DFT-r2SCAN gives GeO8Sc4 (No. 12) a length of lattice vector a of 12.19 Å, a unit-cell parameter b of 3.094 Å, a c of 9.899 Å, a mass density of 4.073 g/cm³, a mean distance to the closest neighbouring atom of 1.967 Å and a lattice parameter β (conventional cell) of 123.8 degrees.
DFT-r2SCAN predicts that AsGaInP (No. 6) has a length of lattice vector a of 7.104 Å, a unit-cell parameter b of 4.076 Å, a c of 7.108 Å, a mass density of 4.986 g/cm³, a mean distance to the closest neighbouring atom of 2.453 Å and a lattice parameter β (conventional cell) of 110.0 degrees.
DFT-r2SCAN gives AgAlPtRu (No. 216) a length of lattice vector a of 6.187 Å, a mass density of 12.09 g/cm³ and a mean distance to the closest neighbouring atom of 2.679 Å.
r2SCAN+rVV10 gives Bi4SeTe5 (R-3m) (+1.6% uniaxial strain along [1-100]) a length of lattice vector a of 4.395 Å, a c of 61.76 Å, a mass density of 7.560 g/cm³, a mean distance to the closest neighbouring atom of 3.079 Å, a smallest first-neighbour distance of selenium of 3.104 Å and a first-shell Se bond distance (max.) of 3.116 Å.
DFT-r2SCAN gives Pt3Zn5 (No. 65) a length of lattice vector a of 7.339 Å, a unit-cell parameter b of 7.664 Å, a c of 4.022 Å, a mass density of 13.39 g/cm³ and a mean distance to the closest neighbouring atom of 2.607 Å.
In experiments on AgGaTe2 (I-42d), a = 6.29 Å (chalcopyrite, X-ray diffraction) and the density is 6.05 g/cm³ (chalcopyrite, X-ray). DFT-HSE06 predicts that AgGaTe2 (No. 122) has a length of lattice vector a of 6.381 Å, a c of 12.14 Å, a mass density of 5.817 g/cm³, a mean distance to the closest neighbouring atom of 2.681 Å and an average distance from Ag to its 4 nearest neighbors of 2.800 Å.
DFT-r2SCAN predicts that HfZrN2O (I4mm) has a length of lattice vector a of 4.001 Å, a c of 10.96 Å, a mass density of 5.940 g/cm³ and a mean distance to the closest neighbouring atom of 2.026 Å.
r2SCAN+D3(BJ) predicts that NbSe2IBr (P-1) has a length of lattice vector a of 6.782 Å, a unit-cell parameter b of 6.936 Å, a c of 7.717 Å, a mass density of 5.420 g/cm³ and a mean distance to the closest neighbouring atom of 2.584 Å.
r2SCAN+D3(BJ) predicts that HfPtSe3Te (No. 156) ((0001)-plane biaxial strain: +0.75%) has a length of lattice vector a of 3.829 Å, a c of 11.89 Å, a mass density of 8.121 g/cm³, a mean distance to the closest neighbouring atom of 2.635 Å, a smallest first-neighbour distance of platinum of 2.565 Å and a first-shell Pt bond distance (max.) of 2.626 Å.
DFT-r2SCAN predicts that Ag4Te4Ti (No. 121) ((110)-plane biaxial strain: -4.5%) has a length of lattice vector a of 6.458 Å, a c of 12.14 Å, a mass density of 6.517 g/cm³, a mean distance to the closest neighbouring atom of 2.688 Å, a smallest first-neighbour distance of tellurium of 2.633 Å and a first-shell Te bond distance (max.) of 2.838 Å.
Experiment gives unstrained InN (hexagonal, P63mc) a = 3.54, c = 5.704 Å. Experiment gives unstrained InN (wurtzite, P63mc) a density of 6810 kg/m³ (300 K). DFT-r2SCAN gives wurtzite InN (No. 186) (ε_[11-20] = -0.8%, uniaxial) a length of lattice vector a of 3.549 Å, a c of 5.733 Å, a mass density of 6.881 g/cm³, a mean distance to the closest neighbouring atom of 2.158 Å, a smallest first-neighbour distance of nitrogen of 2.158 Å and a first-shell N bond distance (max.) of 2.169 Å.
DFT-HSE06 gives Cd2Se3Te2Zn3 (No. 160) a length of lattice vector a of 4.272 Å, a c of 52.73 Å, a mass density of 5.459 g/cm³ and a mean distance to the closest neighbouring atom of 2.567 Å.
DFT-r2SCAN predicts that Co2F2OSe2Sr2 (No. 139) (P = 12 GPa) has a length of lattice vector a of 3.917 Å, a c of 16.34 Å, a mass density of 6.691 g/cm³, a mean distance to the closest neighbouring atom of 2.264 Å and a ⟨dNN⟩ (Co site, 2-fold coordination) of 1.958 Å.
DFT-r2SCAN gives GePdY2 (No. 38) a length of lattice vector a of 4.292 Å, a unit-cell parameter b of 3.922 Å, a c of 10.87 Å, a mass density of 6.481 g/cm³ and a mean distance to the closest neighbouring atom of 2.874 Å.
Experimentally, unstrained AlSb (cubic, F-43m) has a density of 4.26 g/cm³ (298 K). DFT-r2SCAN predicts that wurtzite AlSb (P63mc) (+0.75% biaxial strain in the (0001) plane) has a length of lattice vector a of 4.392 Å, a c of 7.160 Å, a mass density of 4.130 g/cm³, a mean distance to the closest neighbouring atom of 2.688 Å, a smallest first-neighbour distance of antimony of 2.688 Å and a first-shell Sb bond distance (max.) of 2.688 Å.
DFT-r2SCAN predicts that PdPt5 (No. 123) has a length of lattice vector a of 2.779 Å, a c of 11.81 Å, a mass density of 19.70 g/cm³ and a mean distance to the closest neighbouring atom of 2.776 Å.